DFT results

r²SCAN+D3(BJ) gives the (010) face of barium tin sulfide BaSnS$_{3}$ in Pnma (slab thickness = 5.9 Å) an EA of 3.6 eV.